Calculated properties

We ran ωB97X-D3(BJ) on the transition state of the gas-phase ligand exchange In(CH3)3 + TiCl4 → In(CH3)2Cl + Ti(CH3)Cl3 (singlet path) and found that its magnitude of the imaginary wavenumber is 83 cm-1 and its Hirshfeld partial charge summed over the first reactant's atoms is -0.07 e.
We ran HISS + transition-state theory with a kT/h prefactor on a •N≡Ga3 center near the interface of HfO<sub>2</sub> on GaN(0001) (1.2 Å into the GaN from interface 2, the N face, (000-1), of GaN against HfO2, total charge 0, reaction: N• + H2 → N-H + H) (remark: one path at one site in one model; the released atom ends up bonded, not free; not checked against measurements) and found that its decadic logarithm of the forward rate constant in 1/s, corrected for zero-point energy, at 125 °C is 9.8 and its decadic logarithm of the forward rate constant in 1/s, corrected for zero-point energy, at 400 °C is 11.3.
When an O atom (bonded to 4 In; 3.81 Å from the defect) at interstitial H (charge +1; as a hydroxyl; nearest metals In at 2.6 Å, In at 2.7 Å, In at 2.8 Å, In at 2.9 Å and In at 3.0 Å) in indium zinc oxide (amorphous, 2 In per 1 Zn) is calculated with LAK on r2SCAN geometries (remark: such values missed their lab check; a learned potential made the glass; the sign means little, as η is near 1), the ¹⁷O quadrupole coupling constant (C_Q) is 2.20 MHz.
When an Al atom (in C2H6Al; bonded to 2 C, and to 3 Ag of the surface) of the adsorbed product of the step AlMe3 → AlMe2* + Me* on Ag(111) (clean surface) (coverage 0.87 per nm²) is calculated with PBEsol ΔSCF on r2SCAN+rVV10 geometries (remark: its lab check passed, but had no case like this; its calibration, in a metal, may not carry over; the product may have lower forms), the BE(Al 2p3/2) relative to the Fermi edge with single-line experimental calibration is 72.78 eV.
When the reaction In-O + NH3 → In-NH2 + H-O of one molecule with one In-O bond in amorphous InGaZnO4 (at one 2.27 Å bond picked for a low product, with the attacked In bonded to 5 O, and the leaving O to 1 Ga, 2 Zn and 1 In at angles of 90°, 95° and 118° to the bond) is calculated with transition-state theory on r2SCAN+rVV10 (remark: not checked against measurements; a learned potential made the glass; other bonds change too; the search is unsure in glasses with a metal; the attacked bond doesn't fully break; includes a lasting rearrangement of the glass; no tunnelling or back reaction), the log10 of the reaction rate per bond in s⁻¹ at 400 °C, in equilibrium with the gas at 1 bar is -8.1 and the log10 of the reaction rate per bond in s⁻¹ at 900 °C, in equilibrium with the gas at 1 bar is -2.6.
We ran r2SCAN on r2SCAN+rVV10 geometries on the reaction S-S + H2O → S-OH + H-S of one molecule with one S-S bond in GeS<sub>2</sub> (amorphous) (at one 2.06 Å bond picked as typical, with the attacked S bonded to 1 S and 1 Ge, and the leaving S to 1 S and 1 Ge at an angle of 102° to the bond) (remark: not checked against measurements; a learned potential made the glass) and found that its pre-reaction complex (PRC) formation energy from the free gas molecule and the empty glass host is -0.16 eV.
We ran HSE06 ΔSCF on r2SCAN+rVV10 geometries on a surface N atom (bonded to 2 Si, and to Pt of the adsorbate; 0.1 Å below the adsorbate-free surface's top heavy atom) beside intact adsorbed Pt(MeCp)Me3 on bare β-Si3N4(0001) (coverage 0.67 per nm²) (remark: its lab check passed, but had no case like this; the surface is metastable, as it has a lower form; partly dissociated, with a bond stretched by over 18%; at best metastable, as a reacted form is lower) and found that its N 1s core ionization energy (relative to the vacuum level of the surface with no adsorbate, calibrated using one experimental peak) is 401.77 eV and its N 1s binding energy shift relative to the substrate peak is -0.89 eV.
We ran HISS on Ga_Al near the a-Al<sub>2</sub>O<sub>3</sub>/a-InGa<sub>3</sub>Zn<sub>2</sub>O<sub>8</sub> interface (4.8 Å into the amorphous Al2O3 from interface 2, at a site bonded to 5 O, Fermi level at the VBM of amorphous InGa3Zn2O8, against α-Ga and fcc Al) (remark: one site in one model; a hybrid's energy for a metal is a doubtful reference; not checked against measurements) and found that its formation energy of the 0 charge state is 2.96 eV.
When a Zn atom (bonded to 4 O; 3.87 Å from the defect) at an O vacancy holding one H (charge -1; as H on metal; the missing O was bonded to 5 Zn; nearest metals Zn at 2.0 Å, Zn at 2.0 Å, Zn at 2.2 Å, Zn at 2.4 Å and Zn at 2.5 Å) in gallium zinc oxide (amorphous, 1 Ga per 5 Zn) is calculated with LAK on r2SCAN geometries (remark: such values missed their lab check; a learned potential made the glass; it may ionize in a larger cell; metals trap two of the electrons, and in HSE06 such forms are almost never as stable as charge +1), the ⁶⁷Zn quadrupole coupling constant (C_Q) is -12.0 MHz.
We ran r2SCAN on HSE06 geometries on a N–H defect pair (N<sub>P</sub>–H<sub>i</sub>) in GaP (charge 0, spin 1/2, about C3v symmetry, nucleus: N with 1 H at 1.04 Å and 3 Ga at 2.03 Å, part of the defect, 3.16 Å from the atom with the most spin) and found that its ¹⁴N quadrupole coupling constant e²qQ/h is 0.03 MHz and its Voronoi atomic spin population ρ is 0.088 electrons.
We ran HISS on nitrogen on the oxygen site with added fluorine near the interface of a-HfO<sub>2</sub> on a-In<sub>2</sub>O<sub>3</sub> (5.5 Å into the amorphous In2O3 from interface 1) (remark: one site in one model; a metastable level in HSE06; includes a wider rearrangement of the stack; an unsure charge correction; its depth differs with its charge; the same calculation in HSE06 missed its lab check) and found that its E<sub>t</sub> − E<sub>v</sub> (+5/+4), a-In<sub>2</sub>O<sub>3</sub> is 1.53 eV.
We ran PBEsol on HSE06 geometries on a Mg–Sn defect pair (Mg<sub>Hf</sub>–Sn<sub>Hf</sub>) in m-HfO<sub>2</sub> (charge -1, spin 1/2, about C1 symmetry, nucleus: Sn with 7 O at 2.04 to 2.36 Å, part of the defect, 2.21 Å from the atom with the most spin) (remark: this charge is never the stable one; the isotropic part lacks core polarization) and found that its isotropic component of the tin-119 hyperfine tensor is 157 MHz and its A<sub>dip</sub>(¹¹⁹Sn) (A∥ = A<sub>iso</sub> + 2A_dip) is 3.58 MHz.